surface decomposition of CH4* to CH3* + H* on the Al termination of θ-CuAl2(001) by r²SCAN+rVV10//rev-vdW-DF2 (remark: the same calculation in rev-vdW-DF2 missed its lab check) -> activation barrier from the adsorbed reactant 1.39 eV, energy of the transition state relative to the gas-phase reactant 1.27 eV
the reaction SiHCl3* → SiCl3* + H* on Mo/Si-terminated tetragonal MoSi2(110) by r²SCAN+rVV10//rev-vdW-DF2 (remark: the same calculation in rev-vdW-DF2 missed its lab check; the saddle is mainly another motion than the bond's breaking) -> activation barrier from the adsorbed reactant 0.23 eV, energy of the transition state relative to the gas-phase reactant -1.59 eV
F-transfer step from adsorbed SiF(CH3)2 to the Ru(0001) surface, SiF(CH3)2* → Si(CH3)2* + F* by rev-vdW-DF2 (remark: this method missed its lab check) -> activation barrier from the adsorbed reactant 0.87 eV
splitting of chemisorbed SiH2I into adsorbed SiHI and a hydrogen adatom on Si-terminated C54-type TiSi2(111) by RPBE//rev-vdW-DF2 -> activation barrier from the adsorbed reactant 0.27 eV
SiCl2F(ads) → SiCl2(ads) + F(ads) on Si-terminated IrSi(011) (axes b < a < c) by RPBE//rev-vdW-DF2 -> activation barrier from the adsorbed reactant 0.39 eV
the reaction CCHCHCHC* → CHCHCHC* + C* on Ir(111) by optB88-vdW//rev-vdW-DF2 (remark: the same calculation in rev-vdW-DF2 missed its lab check) -> activation barrier from the adsorbed reactant 1.67 eV
scission of surface-bound Ni(PF3)4 into surface-bound Ni(PF3)3 and PF3 on the Al/Ni termination of NiAl(110) by rev-vdW-DF2 (remark: this method missed its lab check) -> activation barrier from the adsorbed reactant 1.29 eV, energy of the transition state relative to the gas-phase reactant 0.84 eV
CH3F_ads → CH3_ads + F_ads on silicon-terminated tetragonal WSi2(112) by r²SCAN+rVV10//rev-vdW-DF2 (remark: the same calculation in rev-vdW-DF2 missed its lab check) -> activation barrier from the adsorbed reactant 0.43 eV, energy of the transition state relative to the gas-phase reactant 0.20 eV
cleavage of hydrogen from surface-bound AlH(CH3)2I, with Al(CH3)2I and H both staying adsorbed, on Al3Ti(110) terminated by aluminum by rev-vdW-DF2 (remark: this method missed its lab check; a bond is so stretched that an adsorbate may be little more than its pieces) -> activation barrier from the adsorbed reactant 0.14 eV
H-transfer step from adsorbed CH2C(O)CHC(CH)O to the Co(0001) surface, CH2C(O)CHC(CH)O* → CH2C(O)CHC(C)O* + H* by rev-vdW-DF2 (remark: this method missed its lab check) -> activation barrier from the adsorbed reactant 0.61 eV
the reaction MoO2Cl* → MoO2* + Cl* on Si-terminated Mo3Si(110) by optB88-vdW//rev-vdW-DF2 (remark: the same calculation in rev-vdW-DF2 missed its lab check) -> activation barrier from the adsorbed reactant 0.35 eV
F-transfer step from adsorbed SiF4 to the Mo(321) surface, SiF4* → SiF3* + F* by optB88-vdW//rev-vdW-DF2 (remark: the same calculation in rev-vdW-DF2 missed its lab check; the saddle is mainly another motion than the bond's breaking) -> activation barrier from the adsorbed reactant 0.15 eV, energy of the transition state relative to the gas-phase reactant -0.20 eV